Calculated properties

PtNi3Y2Si4 (P-4m2) was studied in DFT (r2SCAN), where its calculated density equals 7.24 g/cm3.
Within DFT (r2SCAN), Tc7U4Ge6 (Im-3m) is found to have a calculated density of 12 g/cm3.